Simulation summary

HSE06 predicts that NbRh2Cu in Fm-3m has a formation energy per atom of -0.54 eV per atom.